LAK on r²SCAN geometries gives an O atom (bonded to 1 In, 1 Ga and 1 Zn; 2.81 Å from the defect) at interstitial H (charge -1; as H on metal; nearest metals Ga at 1.6 Å, In at 2.1 Å, In at 2.9 Å, Zn at 3.4 Å and Ga at 3.7 Å) in amorphous In-Ga-Zn-O (In:Ga:Zn = 2:1:3) (remark: such values missed their lab check; a learned potential made the glass; usually not the lowest form at this charge; includes a lasting rearrangement of the glass) a ¹⁷O QCC (C_Q) of 4.50 MHz.
LAK on r²SCAN geometries gives an O atom (bonded to 3 Ga; 3.12 Å from the defect) at an O vacancy (charge +2; the missing O was bonded to 2 Ga and 2 Zn; nearest metals Ga at 1.7 Å, Zn at 2.1 Å, Ga at 2.5 Å, Zn at 2.7 Å and Ga at 3.1 Å) in InGaZnO4 in a low-density amorphous state at 4.75 g/cm³ (remark: such values missed their lab check; a learned potential made the glass; includes a lasting rearrangement of the glass) a ¹⁷O QCC (C_Q) of 4.34 MHz.
r2SCAN predicts that an O atom (bonded to 2 In and 1 Ga; to 2 In, 1 Ga and 1 Zn without the defect; 3.23 Å from the defect) at an O vacancy with one H 3.4 Å away (charge -1; as H on metal; the missing O was bonded to 2 In, 1 Ga and 1 Zn; the metals nearest to the vacant site are In at 1.5 Å, In at 1.8 Å, In at 2.6 Å, In at 2.8 Å and Ga at 3.4 Å) in amorphous In-Ga-Zn-O (In:Ga:Zn = 2:3:1) (remark: such values missed their lab check; a learned potential made the glass; metals trap two of the electrons, and in HSE06 such forms are almost never as stable as charge +1) has a ¹⁷O QCC (C_Q) of 4.16 MHz and an EFG tensor asymmetry of 0.72.
r2SCAN predicts that an O atom (bonded to 2 In and 1 Zn; 2.86 Å from the defect) at an O vacancy (charge 0; the missing O was bonded to 3 In and 1 Zn; nearest metals In at 1.6 Å, Zn at 1.8 Å, In at 2.0 Å, In at 2.9 Å and In at 3.7 Å) in a-In-Zn-O (cation ratio In:Zn = 2:1) (remark: such values missed their lab check; a learned potential made the glass; includes a lasting rearrangement of the glass) has a ¹⁷O QCC (C_Q) of 3.80 MHz and an EFG tensor asymmetry of 0.41.